Within rev-vdW-DF2 with spin-orbit coupling, a bilayer of GaSe-type GaInS2 (S-In-Ga-S from the bottom) on GaSe-type GaInS2 (S-Ga-In-S from the bottom) in AbbA BccB stacking (sites lettered from the bottom, anions in capitals) (remark: not checked against measurements) is found to have an electrostatic potential offset Δφ of the upper layer relative to the lower (averaged over atomic positions) of -4.0 mV. Within rev-vdW-DF2 with spin-orbit coupling, an untwisted (0°) GaS bilayer with AbbA BccB interlayer registry (at -2% biaxial strain, sites lettered from the bottom, anions in capitals) (remark: not checked against measurements) is found to have an electrostatic potential offset Δφ of the upper layer relative to the lower (averaged over atomic positions) of -18.2 mV.